Crystal, Case, Theory, Result
gaseous PbMe, name: methyllead, ωB97M-V//ωB97X-D3(BJ), Pb-centred 6p character of the orbital holding the additional electron in the structurally relaxed anion 98 %; root-mean-square orbital radius r_rms of the excess electron (relaxed anion) 2.3 Å
gaseous PbCl, name: lead monochloride, ωB97M-V//ωB97X-D3(BJ), Pb-centred 6p character of the orbital holding the additional electron in the structurally relaxed anion 94 %; Cl-centred 3p character of the orbital holding the additional electron in the structurally relaxed anion 4 %; root-mean-square orbital radius r_rms of the excess electron (relaxed anion) 2.2 Å